Calculated properties

bare (110)-oriented tantalum surface, Si atom (in F3Si; bonded to 3 F, and to Ta of the surface) of reacted SiF4 (split into F3Si (on Ta) and F (on Ta)), surface coverage 0.81 nm⁻² / r2SCAN+rVV10 (remark: other products may be lower) / shortest Si-F bond distance: 1.58 Å / max. Si-F bond distance: 1.71 Å / length of the Si-Ta bond to the substrate: 2.54 Å / vertical offset Δz from the highest non-H atom of the pre-adsorption surface: 2.2 Å
gas-phase dissociative ionization e⁻ + YCp2Br → YCpBr + Cp⁺ + 2 e⁻ / PBE0-D3(BJ)//ωB97X-D3(BJ) (remark: not checked against measurements) / thermochemical threshold at 0 K: 12.71 eV
N2H4 adsorbed on Ru(0001) precovered with 1.9 chd per nm², 1.59 nm² cell, chd: 1,3-cyclohexadiene / rev-vdW-DF2 (remark: this method missed its lab check on clean surfaces; the clean surface's cell may differ in width) / change in adsorption energy relative to the clean surface (positive = weaker binding): 0.49 eV
the reaction SiH2I2* → SiH2I* + I* on Si-terminated C54-TiSi2(111) precovered with 5.9 I per nm², 1.36 nm² cell / harmonic transition-state theory on RPBE//rev-vdW-DF2 (remark: the layer has a lower arrangement that the search missed; the surface itself rearranges) / log10 of the probability of reaction per impinging gas molecule at 300 °C, provided the layer does not block it: -28.2
diffusion of Si within the plane of the Σ3 (112)/[1-10] symmetric tilt GB of FCC Rh / r2SCAN meta-GGA (remark: this method missed its lab check) / Em of the Si–vacancy complex on Rh sites, ∥ [1-10]: 0.90 eV / Em of the Si–vacancy complex on Rh sites, ∥ [11-1]: 0.94 eV / Si interstitial(cy) migration barrier along [1-10]: 1.41 eV / Si interstitial(cy) migration barrier along [11-1]: 2.32 eV
CuAu-type InGaAs2, antisite As on the Ga sublattice (As_{Ga}), net magnetization 0 μB (q = +2), 1 μB (q = +1) / HSE06 hybrid DFT / mass-weighted atomic displacement between the relaxed +2 and +1 charge states: 2.12 amu^½ Å / maximum displacement of any atom between the q = +2 and q = +1 geometries: 0.10 Å
aqueous cleavage of the Si-H bond of SiH2(NH2)-H (a cluster model of hydrogen-rich nitride or polysilazane) by F⁻, with 3 extra explicit water molecules and 1 M etchant, via an associative route / LC-ωPBE-D3(BJ)/SMD//B3LYP-D4 (remark: this method missed its lab check) / largest free energy barrier at 25 °C measured from the reactants or any preceding minimum: 70.8 kJ/mol / log10(k_Eyring/s⁻¹) per bond at 25 °C with 1 mol/L etchant: 0.4
bare α-Al2O3(0001), surface Al atom (bonded to 5 O; 1.5 Å below the adsorbate-free surface's top heavy atom; one of 2 alike) beside reacted WCl6 (split into Cl5OW (with O from the slab, on Al) and Cl (on Al)), coverage 0.73 per nm² / PBEsol ΔSCF on r2SCAN+rVV10 geometries (remark: its lab check passed, but had no case like this; its calibration, in a metal, may not carry over; other products may be lower) / EB(Al 2p3/2) (adsorbate-free surface E_vac = 0, calibrated to one experimental line): 78.49 eV
interstitial H near the Al2O3/Al0.25Ga0.75N(0001) interface, depth 2.1 Å in amorphous Al2O3 from interface 2 (N-polar (000-1) Al0.25Ga0.75N/a-Al2O3), q = +1: bonded to 1 O, q = -1: bonded to 2 Al / HSE06 hybrid DFT (remark: one site in one model) / integrated spin density in charge state +1: 0.00 μ_B / nearest-neighbour distance of the H atom (H–O), q = +1: 0.979 Å / intrinsic atomic orbital (IAO) partial charge of H in charge state +1: 0.38 e
clean (110) surface of RuO2, etch step SF6(g) → 2 F (each on 1 Ru) + SF4 (near the surface, with no covalent bond to it) (SF6 breaking its S-F bond), in-plane supercell area: 1.18 nm2 / r2SCAN+rVV10 (remark: not checked against measurements; r2SCAN+rVV10's magnetism here may be an artefact) / adsorption energy E_ads prior to reaction, with negative values for exothermic adsorption: -0.59 eV / E(product) − E(separated reactants): -1.71 eV
tetragonal SrTiO3, Tc substitutional on Ti (Tc_{Ti}), charge +2, spin 1/2, about C1 symmetry, nucleus: Ti with 6 O at 1.89 to 2.01 Å, 3.94 Å from the atom with the most spin / DD-PBE0 on HSE06 geometries (remark: not checked against measurements; some of the distortion may be the host's own) / nuclear quadrupole coupling constant CQ of ⁴⁷Ti: 11.8 MHz
hexagonal Ti2AlN (space group P63/mmc, no. 194), vacancy-mediated Li diffusion, on the Al sublattice, in a pair with one Al vacancy / optB86b-vdW on r2SCAN geometries (remark: not checked against measurements; activation energies built on it missed their lab check) / activation energy for migration within the (001) plane: 0.77 eV / E_saddle,max (solute hops) − E_min (solute–vacancy pair): 0.67 eV
indium gallium oxide (amorphous, 1 In per 5 Ga), O atom (neighbours Ga at 1.82 Å (which has 5 O), Ga at 1.85 Å (5 O)), quenched sample no. 5, free of defects, convolved with a 1 eV broadening function, energies calibrated on the observed peak of ZnO / r2SCAN with half a core hole (remark: such values missed their lab check; a learned potential made the glass) / O K-edge absorption onset at a cross section of 0.25 Mb: 532.18 eV / center of mass of the O K-edge XAS spectrum between 528 and 548 eV: 539.08 eV / O K-edge NEXAFS peak position (1st of 3): 534.8 eV / O K-edge absorption peak energy (2nd of 3 peaks): 539.1 eV / photon energy at the 3rd of 3 O K-edge absorption maxima: 545.0 eV
Ir(cod)* ⟶ Ir(cyclo[CH2CH2CHCHCH2CHCHCH])* + H* over iridium(100), cod: 1,5-cyclooctadiene / rev-vdW-DF2 (remark: this method puts whole depositions too far uphill) / ΔE_rxn (species adsorbed separately): -0.08 eV
reaction of H3PO4 with Zn(OH)(H2O)2–SH (model compound for ZnS) that cleaves the Zn–S linkage in aqueous solution, pathway other than the lowest located, new ligand first coordinates at the metal center, 3 additional waters treated explicitly, 1 molar etchant / ωB97M-V/SMD//B3LYP-D4 (remark: this method missed its lab check; the metal has fewer neighbors than in many solids, so may react far more easily than its film; the metal may hold too few waters; ωB97M-V's barriers on metals are below measured ones) / largest free energy barrier at 25 °C measured from the reactants or any preceding minimum: 66.3 kJ/mol
wurtzite GaN (space group P63mc), K on Ga's site, charge +1, spin 3/2, about Cs symmetry, nucleus: Ga with 4 N at 1.92 to 1.94 Å, 1.94 Å from the atom with the most spin, mean of 4 alike / r2SCAN on HSE06 geometries (remark: a state with opposed spins is lower; the ground state is unsure; the isotropic part lacks core polarization; in a test radical the isotropic part was over 25% off the all-electron value) / ⁶⁹Ga isotropic hyperfine coupling: -31.2 MHz / axial hyperfine coupling constant b of ⁶⁹Ga (with A∥ = a + 2b): 0.54 MHz
orthorhombic Si2CN4 (space group Aea2, no. 41), interstitial Mo (Mo_{i}) / G0W0@r2SCAN + r2SCAN relaxation energies (remark: a lower state may be missing; less sure for a partly filled d or f shell; an unsure finite-size correction; the host's gap may be too narrow; not converged with the cell's size; not checked against measurements) / E(+2/+1) - E_VBM: 1.72 eV
NiCl2* dissociation to NiCl* + Cl* on the Ni/Si termination of NiSi(111), Cl-precovered at 6.9 nm⁻², periodic surface cell of 1.16 square nanometres / rev-vdW-DF2 (remark: this method missed its lab check on clean surfaces' barriers; the layer rearranges into a higher form than its reference, and a lower one may exist; the saddle has no imaginary mode on a rigid slab) / intrinsic activation energy of the surface step, from the adsorbed reactant: 0.54 eV / reverse activation barrier from the separately adsorbed products: 1.00 eV
β-Si3N4(0001) with 6.0 NH2 and 6.0 NH per nm², band of the antisymmetric Si-N stretch of NH2 bonded to two Si (one mode per cell) at the reacting site before the step N-MoCl4* + NH3 → N-MoCl3(NH2)* + HCl (earlier: MoCl5 binds at N-H and loses Cl as HCl; one surface proton had also moved), 1.5 nm² cell / r2SCAN+rVV10 / avg. bond length (stretching bonds): 1.834 Å / Cartesian force constant of the bonded pair projected onto the bond axis: 9.1 eV/Å²
hydroxyl-covered β-Ga2O3(010) surface bearing 5.8 terminal and 5.8 bridging OH groups nm⁻², reaction O-H* + Ta(NMe2)5 → O-Ta(NMe2)4* + HNMe2 (first ligand exchange), 1.37 nm² simulation cell / HSE06-D3(BJ)//r2SCAN+rVV10 (remark: r2SCAN+rVV10 missed its lab check on barriers; other bonds change too; the path ends above the lowest product, and the step's own rise may be far lower) / effective energy barrier including the desorption step (largest climb from any state to any later state): 0.46 eV
iodine-doped ZnTe (F-43m) with a dopant concentration of 2.8×10²⁰ atoms/cm³ (1.56% of the tellurium replaced), dopants: neutral and periodic, lattice: undoped r2SCAN+rVV10, site symmetry: -43m / r2SCAN meta-GGA (remark: not checked against measurements) / mean I nearest-neighbour bond length: 2.849 Å / shift of I away from its nominal lattice site: 0.00 Å / average first-shell distance around the replaced atom in the undoped lattice: 2.633 Å
MoS2, primary knock-on sulfur atom, 2H, PKA with 3 Mo neighbours, 150 atoms, T = 0 K, r2SCAN+rVV10 lattice, ≈3° from one bond vector, heading into that neighbour, 3° from the closest bond vector, θc = 47°, passing 0.1 Å from the Mo atom 2.4 Å ahead, one run with E_PKA = 24.8 eV / HSE06 on r2SCAN geometries (remark: not checked against measurements) / maximum potential energy along the trajectory relative to the perfect crystal: 19.76 eV
reaction Ti(N(CH3)2)2Cl2* → Ti(N(CH3)2)2Cl* + Cl* on Al-terminated Al3Ti(110) precovered with 8.6 C per nm², periodic surface cell of 1.4 square nanometres / r2SCAN+rVV10//rev-vdW-DF2 (remark: the same calculation in rev-vdW-DF2 missed its lab check on clean surfaces' barriers; the surface itself rearranges; the layer rearranges into a higher form than its reference, and a lower one may exist; an adsorbed state may be short-lived; the layer rearranges into a lower form than its reference; the layer has a lower arrangement that the search missed; the barrier may be too high, as the path starts above the reactants' lowest state; counts from the reactant's rearranged layer; may include a further rebuilding of the surface; the barrier may be too low, as DFT didn't follow the whole path) / reverse activation barrier from the separately adsorbed products: 1.56 eV
interstitial oxygen near the interface between amorphous Al2O3 and the underlying amorphous InGaZnO4, 0.5 Å past interface 2 into the amorphous InGaZnO4, for q = +2 bound to 1 O + 1 Zn, for q = -2 bound to 1 Al + 2 In + 1 Zn / HSE06 hybrid DFT (remark: one site in one model) / integrated spin density in charge state +2: 0.00 μ_B / length of the shortest bond formed by the O atom, with O, in the +2 charge state: 1.377 Å / intrinsic atomic orbital (IAO) partial charge of O in charge state +2: -0.49 e
Pd(111) with 3.8×10¹⁴ cm⁻² Cl adsorbed on the terrace, etch step *PdCl + *Cl → PdCl2(g) (the Pd is an adatom, and takes Cl from the terrace), in-plane supercell area: 1.05 nm2 / RPBE//r2SCAN+rVV10 (remark: not checked against measurements; its electronic state is in doubt; the open-shell product is less sure; the saddle may be that of another motion) / overall activation barrier including product desorption (maximum energy increase from any state to a subsequent one): 2.02 eV
a 6-atom Zn cluster on W(110), with half a layer of O in threefold hollows (2×1), lowest form found, unreacted with the surface / r2SCAN+rVV10 (remark: this method missed its lab check; a larger cell may hold a lower, longer shape; the flat form isn't level) / cluster binding energy per atom vs. separated adatoms on the surface (positive = bound): 0.26 eV / energy to remove one atom from the cluster as an isolated adatom: 0.33 eV / energy per metal atom referenced to the bulk phase of the metal: 0.30 eV / average energy per atom needed to remove all atoms of the cluster from the surface to vacuum as free atoms: 1.38 eV / fragmentation energy into adsorbed clusters of 4 and 2 atoms: 0.43 eV / fragmentation energy into adsorbed clusters of 3 and 3 atoms: -0.07 eV
dissociation step *CCC → *C2 + *C on the (110) facet of CoSi2 terminated by both Co and Si / r2SCAN+rVV10//rev-vdW-DF2 (remark: the same calculation in rev-vdW-DF2 missed its lab check) / intrinsic activation energy of the surface step, from the adsorbed reactant: 1.87 eV
rearranged amorphous SiO2 with F, one impact of a neutral 5 eV O atom, at normal incidence, lateral offsets 0.56 Å from F (1.4 Å down from the top) and 0.92 Å from Si (2.3 Å down from the top), surface at 0 K / PBEsol on r2SCAN geometries (remark: not checked against measurements; one trajectory, not a mean; a learned potential made the glass) / irreversible energy change: relaxed slab with the O and all ejecta at rest, over the untouched slab and the free projectile: -0.96 eV
GaF3(01-12) (6-fold coordinated site), reaction Ga* + 3 F* + 2 Si(CH3)3(OCH3)(g) → Ga vacancy + GaF(OCH3)2(g) + 2 SiF(CH3)3(g) at a top Ga atom (originally bonded to 6 F), in-plane supercell area: 2.01 nm2 / ωB97M-V//r2SCAN+rVV10 (remark: r2SCAN+rVV10 missed its lab check on which materials etch) / overall reaction energy per removed atom: 3.82 eV
amorphous HfO2 on single-layer WSe2, Hf atom (bonded to 7 O at 1.78 to 2.57 Å; 1.8 Å from the defect's centre; 2.4 Å into the amorphous HfO2 from the interface) at an O dangling bond (backed by one Hf) (charge -1; 1.0 Å into the amorphous HfO2 from the interface) in a stack / r2SCAN ΔSCF on HSE06+D3(BJ) geometries (remark: atoms' shifts narrowly missed their lab check; one small model of the interface; the frozen core made Hf's shifts 21% too large in test molecules) / Hf 4f BE shift vs. the same atom without the defect: -1.28 eV
pseudomorphic Al0.25Ga0.75N on GaN(0001), Ga atom (bonded to 1 H at 1.83 Å and 4 N at 1.97 to 2.03 Å; bonded to the added H; 3.5 Å into the GaN from the interface at the Ga face (0001) of GaN) at interstitial H (charge -1; 2.9 Å into the GaN from the interface at the Ga face (0001) of GaN) in a stack / PBEsol ΔSCF on HSE06 geometries (remark: atoms' shifts narrowly missed their lab check; one small model of the interface; the alloy is an ordered stand-in) / ΔBE(Ga 2p) vs. the interior average of defect-free GaN: -0.64 eV / Ga 2p binding energy shift due to initial-state effects, relative to the line averaged over the GaN interior before the defect is introduced: -0.63 eV / contribution of final-state effects to the gallium 2p XPS peak shift from the mean position inside the GaN without the defect: -0.01 eV
a-HfO2/a-InGaZnO4 stack, O vacancy (charge +2; 6.3 Å into the amorphous InGaZnO4 from the interface; nearest its centre are O at 2.6 Å, Ga at 2.6 Å and O at 2.7 Å) in a stack / PBEsol on HSE06 geometries (remark: atoms' shifts narrowly missed their lab check; one small model of the interface; includes a wider rearrangement of the stack; atoms move off their sites) / initial-state contribution to the defect-induced O 1s binding-energy shift of an atom 2.6 Å from the defect's center: 0.39 eV / initial-state contribution to the defect-induced Ga 2p binding-energy shift of an atom 2.6 Å from the defect's center: 0.14 eV / initial-state contribution to the defect-induced O 1s binding-energy shift of an atom 2.7 Å from the defect's center: 0.16 eV / initial-state contribution to the defect-induced Ga 2p binding-energy shift of an atom 2.7 Å from the defect's center: 0.37 eV / initial-state contribution to the defect-induced O 1s binding-energy shift of an atom 2.8 Å from the defect's center: 0.48 eV / initial-state contribution to the defect-induced Ga 2p binding-energy shift of an atom 2.9 Å from the defect's center: 0.85 eV